DFT results

r2SCAN + Landauer transport gives the fcc Ir Σ9 (221)[1-10] symmetrical tilt grain boundary containing H (interstitially segregated, 2.25 solute atoms per square nanometre) (remark: this method missed its lab check on pure metals' clean boundaries; may not be converged) an increase in resistance-area product over the clean boundary of 0.024 fΩ m², a resistance-area product of 0.659 fΩ m², a mean probability of electron backscattering at the interface of 56.4 % and a Landauer conductance per unit area of 0.8554 ×10¹⁵ S/m².
r2SCAN with HSE06 band edges gives Mn_i in A-La2O3 (remark: a lower state may be missing; a charge may not be stable; a further charge may be stable) a lowest stable charge state of -5 e.
HISS + one-dimensional multiphonon theory with HSE06 coupling predicts that Cd_Ga–Cd_Ga in wurtzite GaN (N↑ − N↓ equivalent to 1 μB at q = -1 and 0 μB at q = -2) (remark: the pair isn't bound at some charges; from an extrapolated curve; other routes probably dominate; such values missed their lab check badly, and real capture can be far faster) has a direct multiphonon hole capture cross-section at room temperature, charge state -2 of 1.4e-19 cm².
r2SCAN+rVV10 gives tungsten (110) surface, bare before adsorption, with 10.6 × 10¹⁴ N atoms/cm² adsorbed (0.85 nm^2 surface supercell) (remark: a rebuilt layer, which a real surface needn't reach) a q_W from Bader analysis before modification, averaged over surface W that will bond to 2 added N of -0.07 e, an average Bader charge on surface W atoms with 2 added N, after surface modification of 0.73 e, an avg. W-W back bond length, surface before modification, intact bonds, surface W with 2 added N of 2.716 Å and an avg. W-W back bond length, modified surface, intact bonds, surface W with 2 added N of 2.800 Å.
HSE06 predicts that Zr on Mo's site beside O on S's site in free-standing monolayer 2H-MoS2 (remark: such sites, shapes and spins missed their lab check) has a Bader charge of O for the defect in charge state -2 of -1.15 e.
RPBE gives a single W adatom on Cu(100) with Mg in a quarter of its top layer (remark: not checked against measurements; the adatom is metastable, as it's lower once it enters or rearranges the surface; functionals disagree on its spin; the added element's arrangement is assumed) a lowest hopping diffusion barrier of 0.687 eV and an exchange-mechanism migration barrier of the adatom at the surface of 0.402 eV.
PBEsol predicts that the band of the Hf-O stretch of O bonded to C and Hf (mixed with the O-C stretch of CH3 bonded to O; 2 modes per cell) at the reacting site before the step O-Hf(OMe)3* → O-HfH(OMe)2* + H2C=O (earlier: Hf(OMe)4 monomer binds at O-H and loses OMe as MeOH) on α-cristobalite SiO2(101) surface with 4.9 single silanol groups per nm² (supercell cross-section 1.6 nm²) has an avg. bond length (stretching bonds) of 1.958 Å.
ωB97X-D3(BJ) gives the reactant complex of the gas-phase reaction MoO2(acac)2 + C6H5OH → MoO(OC6H5)(acac)2(OH) (singlet; second reactant: a molecular model of a phenolic hydroxyl; surface modeled: an oxidised carbon mask, or a resist; acac: acetylacetonate) a ΔS(298 K, 1 bar) relative to separated reactants of -184.2 J/(mol K) and a net Hirshfeld charge on the first reactant moiety of 0.03 e.
dielectric-dependent range-separated hybrid r2SCAN gives Ru_W + H adatom pair in a suspended 2H-WSe2 monolayer (remark: the same atoms are lower as another defect; such values missed their lab check) a (0/+1) thermodynamic transition level above the valence band edge of 1.05 eV, a (0/+1) thermodynamic transition level below the conduction band edge of 1.53 eV, an ε(+1/0) vs. vacuum of -4.72 eV, a (-1/0) thermodynamic transition level above the valence band edge of 1.85 eV, a (-1/0) thermodynamic transition level below the conduction band edge of 0.73 eV and an ε(0/-1) vs. vacuum of -3.92 eV.
r2SCAN+rVV10//rev-vdW-DF2 gives the cleavage of adsorbed N2H4 into 2 surface-bound NH2 fragments on the (110) surface of molybdenum already carrying 2.3 acetylacetonate groups per square nanometer (1.75 nm² cell, acac: acetylacetonate) (remark: the same calculation in rev-vdW-DF2 missed its lab check on clean surfaces' barriers; the layer has a lower arrangement that the search missed; the clean surface's cell may differ in width) a ΔE_a,app (covered − clean), with gas-phase reference states of 0.16 eV.
r²SCAN predicts that substitutional aluminum (Al_In) near the interface in an amorphous Al2O3-on-In3GaZn2O8 stack, both layers amorphous (d = 0.1 Å from interface 1 into a-Al2O3, local coordination 5 × O) (remark: one site in one model; one charge is only metastable; the glass itself may hold the carrier; involves a charge at which the stack's own anions bond to each other; the same calculation in HSE06 missed its lab check) has an E_t − E_v (+2/+1), a-In3GaZn2O8 of 0.08 eV and an E_t − E_v (+2/0), a-In3GaZn2O8 of 0.05 eV.
rev-vdW-DF2 on r2SCAN+rVV10 geometries predicts that the reaction Ge-Ge + H2O → Ge-OH + H-Ge of one molecule with one Ge-Ge bond in glassy GeSe (at one 2.65 Å bond selected for low transition-state energy, attacked Ge coordinated by 2 Se and 2 Ge, leaving Ge by 2 Se and 2 Ge, its other bonds at 99°, 108° and 140° to the breaking bond) (remark: the same calculation in r2SCAN+rVV10 missed its lab check on reaction energies; a learned potential made the glass) has a ΔE_rxn (vs. free molecule + empty glass, negative = favourable) of 0.85 eV.